First-principles data

When Rb2ThF7 in C2/c is calculated with r²SCAN, the electrons per atom (filled shells, Rb 4p) is 6.0, the band centre from the valence band top (filled shells, Rb 4p) is -6.43 eV, the electrons per atom (filled shells, Th 6d) is 1.1, the band centre from the valence band top (filled shells, Th 6d) is -2.21 eV, the electrons per atom (filled shells, Th 5f) is 0.5 and the band centre from the valence band top (filled shells, Th 5f) is -1.28 eV.

We ran r²SCAN on GaNi12Si3 in P4/mmm and found that its electrons per atom (filled shells, Ni 3d) is 8.9, its band centre from the Fermi level (filled shells, Ni 3d) is -2.14 eV, its electrons per atom (filled shells, Ga 4s) is 1.3, its band centre from the Fermi level (filled shells, Ga 4s) is -7.38 eV, its electrons per atom (filled shells, Ga 4p) is 2.5 and its band centre from the Fermi level (filled shells, Ga 4p) is -4.41 eV.

When V4W4Mo in I4/mmm is calculated with r²SCAN, the electrons per atom (filled shells, V 3d) is 3.9, the band centre from the Fermi level (filled shells, V 3d) is -1.37 eV, the electrons per atom (filled shells, W 5d) is 5.0, the band centre from the Fermi level (filled shells, W 5d) is -2.49 eV, the electrons per atom (filled shells, Mo 4d) is 5.3 and the band centre from the Fermi level (filled shells, Mo 4d) is -2.80 eV.

We ran r2SCAN+rVV10 on CH3CsN2O in P2_12_12_1 and found that its electrons per atom (filled shells, Cs 5p) is 6.0, its band centre from the valence band top (filled shells, Cs 5p) is -6.85 eV, its electrons per atom (filled shells, C 2p) is 1.7, its band centre from the valence band top (filled shells, C 2p) is -5.55 eV, its electrons per atom (filled shells, O 2p) is 4.9 and its band centre from the valence band top (filled shells, O 2p) is -2.40 eV.

We ran r²SCAN on HfFeGe in I4/mmm and found that its electrons per atom (filled shells, Ge 4p) is 3.2 and its band centre from the Fermi level (filled shells, Ge 4p) is -3.47 eV.

When V2InYO8 in I-4m2 is calculated with r²SCAN, the electrons per atom (filled shells, V 3d) is 2.9, the band centre from the valence band top (filled shells, V 3d) is -3.08 eV, the electrons per atom (filled shells, O 2p) is 4.8 and the band centre from the valence band top (filled shells, O 2p) is -2.01 eV.

When Mg14SnSb in P-6m2 is calculated with r²SCAN, the electrons per atom (filled shells, Sb 5p) is 4.7 and the band centre from the Fermi level (filled shells, Sb 5p) is -3.43 eV.

We ran r²SCAN on Zr6NiAu2 in P-62m and found that its electrons per atom (filled shells, Zr 4d) is 3.1, its band centre from the Fermi level (filled shells, Zr 4d) is -1.63 eV, its electrons per atom (filled shells, Ni 3d) is 8.7, its band centre from the Fermi level (filled shells, Ni 3d) is -2.84 eV, its electrons per atom (filled shells, Au 5d) is 9.5 and its band centre from the Fermi level (filled shells, Au 5d) is -5.28 eV.

When Ni7SnSb2 in I4/mmm is calculated with r²SCAN, the electrons per atom (filled shells, Ni 3d) is 9.0, the band centre from the Fermi level (filled shells, Ni 3d) is -1.91 eV, the electrons per atom (filled shells, Sn 5s) is 1.4, the band centre from the Fermi level (filled shells, Sn 5s) is -8.90 eV, the electrons per atom (filled shells, Sn 5p) is 3.1 and the band centre from the Fermi level (filled shells, Sn 5p) is -4.62 eV.

When GaAgCs2F6 in Fm-3m is calculated with r²SCAN, the electrons per atom (filled shells, Ga 4p) is 0.6, the band centre from the valence band top (filled shells, Ga 4p) is -4.80 eV, the electrons per atom (filled shells, F 2p) is 5.7 and the band centre from the valence band top (filled shells, F 2p) is -3.00 eV.

When TeO2 (tellurium dioxide) in P-1 is calculated with r²SCAN, the electrons per atom (filled shells, Te 5s) is 1.5, the band centre from the valence band top (filled shells, Te 5s) is -8.44 eV, the electrons per atom (filled shells, Te 5p) is 1.9, the band centre from the valence band top (filled shells, Te 5p) is -4.54 eV, the electrons per atom (filled shells, O 2p) is 5.0 and the band centre from the valence band top (filled shells, O 2p) is -3.06 eV.

We ran r2SCAN+rVV10 on C16H17NO4 in P2_1 and found that its electrons per atom (filled shells, C 2p) is 2.8, its band centre from the valence band top (filled shells, C 2p) is -4.38 eV, its electrons per atom (filled shells, H 1s) is 0.6, its band centre from the valence band top (filled shells, H 1s) is -5.59 eV, its electrons per atom (filled shells, O 2p) is 4.7 and its band centre from the valence band top (filled shells, O 2p) is -3.20 eV.